Calculated properties

crystal  case  method  remark  ¹⁷O quadrupole coupling constant (C_Q) [MHz]
a-InGaZnO4 obtained at a quenching rate of 270 K ps⁻¹  O atom (bonded to 1 In, 1 Ga and 1 Zn; 2.75 Å from the defect) at interstitial H (charge -1; as H on metal; nearest metals Ga at 1.5 Å, Zn at 2.5 Å, In at 2.6 Å, Zn at 2.9 Å and In at 3.3 Å)  LAK on r2SCAN geometries  such values missed their lab check; a learned potential made the glass; usually not the lowest form at this charge  -5.50